Computed values

| Compound | Space group | System | Functional | Remark | ΔE_f [eV] |
|---|---|---|---|---|---|
| ThSc3As4 | Pm-3m, No. 221 | Vac(As)[0] (next to 4 Sc and 2 Th), 32-atom cell, from the pure elements | r2SCAN meta-GGA | - | 3.72 |
| Pb4Se3Te | R-3m | neutral Se-on-Te antisite, 32-atom cell, from the pure elements | DFT (PBEsol) | - | -0.28 |
| CsMn2P2 | I4/mmm | neutral Mn vacancy, 25-atom cell, from the pure elements | DFT-LDA | doubtful: it includes the strain energy of another functional's geometry | 1.62 |
| Rb2Zr3OF12 | R-3m, No. 166 | Vac(Rb)[0] (site 3 of 3), 36-atom cell, from the pure elements | DFT (PBEsol) | - | 6.83 |
| rocksalt ZrN | - | Vac(N)[0], 54-atom cell, N-rich | PET-OMat-S (machine-learned potential) | - | 3.28 |
| NbWC2 | P-6m2, No. 187 | W(Nb)[0], 32-atom cell, from the pure elements | SevenNet-0 (machine-learned potential) | - | 0.47 |
| K2PtF6 | P-3, No. 147 | H(i)[0], 27-atom cell, from the pure elements | WC | doubtful: it includes the strain energy of another functional's geometry | 0.16 |
| BaLaGaO4 | I4mm | neutral Ga vacancy, 35-atom cell, from the pure elements | DFT (PBE) | - | 7.24 |
| MoSeS | P-3m1, No. 164 | S(Mo)[0] (next to 6 Se), 36-atom cell, from the pure elements | DFT-LDA | doubtful: it includes the strain energy of another functional's geometry | 4.68 |
| ScAlO3 | R32 | neutral Al vacancy, 40-atom cell, from the pure elements | r²SCAN+rVV10 | doubtful: it includes the strain energy of another functional's geometry | 12.78 |
| Al4PAs3 | Amm2, No. 38 | Vac(Al)[0] (next to 4 As), 64-atom cell, from the pure elements | DFT (PBE) | doubtful: it includes the strain energy of another functional's geometry | 3.80 |
| zincblende GaSb | F-43m, No. 216 | Vac(Sb)[0], 32-atom cell, Ga-rich | DFT (PBE) | doubtful | 2.26 |
| Si5C4Ge | Cm, No. 8 | Vac(Si)[0] (next to 3 C), 30-atom cell, from the pure elements | AM05 | doubtful: it includes the strain energy of another functional's geometry | 1.19 |
| SrHfRu2Si2 | P4mm, No. 99 | Ru(Hf)[0], 24-atom cell, from the pure elements | DFT (PBE) | - | 2.14 |
| In2GaAs2Sb | P-3m1, No. 164 | Vac(As)[0], under -0.8% of biaxial strain in the (0001) plane (on the ordered crystal's own axes), 24-atom cell, from the pure elements | PET-OMat-S (machine-learned potential) | - | 0.06 |
| AuInSe2 | - | Vac(Au)[0] in a sheet, 36-atom cell, from the pure elements | DFT (PBE) | - | -0.35 |